Simulation summary

r2SCAN+rVV10 run on Si-Y-Al-O-N glass (cation ratio Si:Y:Al = 72:21:7, N/(N+O) = 0.72) (remark: a learned potential made the glass) finished: harmonic cV at 500 K = 0.778 kJ/(kg K), harmonic cV at 600 K = 0.827 kJ/(kg K)
r2SCAN+rVV10 run on Al-Si-Y-O-N glass (cation ratio Al:Si:Y = 45:30:25, N/(N+O) = 0.12) (remark: a learned potential made the glass; this method failed its lab check; its conductivities tend to be low) finished: thermal conductivity (Allen-Feldman, 300 K) = 0.976 W/m-K, Dth at room temperature = 0.439 mm²/s
DFT (r2SCAN) run on InGaZnO glass (atomic ratio In:Ga:Zn:O = 14.3:14.3:14.3:57.1), W_Ga, average over sites, Fermi level at the valence band maximum, μ_W from bcc W and μ_Ga from alpha-Ga (remark: the same calculation in HSE06 failed its lab check; a learned potential made the glass; only 1 of 6 sites gave a value) finished: formation energy in charge state 0 = 1.32 eV, formation energy in charge state -1 = 3.84 eV
hybrid DFT (HSE06) run on amorphous Ta2O5, Mo on Ta's site (remark: this method missed its lab check; a learned potential made the glass) finished: site-to-site standard deviation of the vertical transition level (+1 → 0) relative to the valence band maximum = 0.33 eV, site-to-site standard deviation of the vertical transition level (0 → +1) relative to the valence band maximum = 0.35 eV, site-to-site standard deviation of the vertical transition level (0 → -1) relative to the valence band maximum = 0.26 eV, site-to-site standard deviation of the vertical transition level (-1 → 0) relative to the valence band maximum = 0.29 eV, site-to-site standard deviation of the vertical transition level (-2 → -1) relative to the valence band maximum = 0.11 eV
r2SCAN+rVV10 run on LuO glass (atomic ratio Lu:O = 40:60) (remark: a learned potential made the glass) finished: mass per unit volume = 9.27 g/cm3
r2SCAN+rVV10 run on Si0.296C0.568N0.136:H glass (19 at.% H, ρ = 2.777 g/cm³) (remark: a learned potential made the glass) finished: harmonic cV at 100 K = 0.151 kJ/(kg K), harmonic cV at 150 K = 0.309 kJ/(kg K), harmonic cV at 200 K = 0.471 kJ/(kg K), harmonic cV at 250 K = 0.623 kJ/(kg K), harmonic cV at room temperature = 0.762 kJ/(kg K), harmonic cV at 400 K = 0.989 kJ/(kg K)
r2SCAN+rVV10 run on amorphous C94H6 at 3.468 g/cm³ (remark: a learned potential made the glass; the glass is under strong stress) finished: harmonic cV at 100 K = 0.0318 kJ/(kg K), harmonic cV at 150 K = 0.110 kJ/(kg K), harmonic cV at 200 K = 0.234 kJ/(kg K), harmonic cV at 250 K = 0.388 kJ/(kg K), harmonic cV at room temperature = 0.555 kJ/(kg K), harmonic cV at 400 K = 0.881 kJ/(kg K)
DFT (r2SCAN) run on TiZnOx glass (Ti:Zn = 61:39) (remark: a learned potential made the glass) finished: static k value = 27.979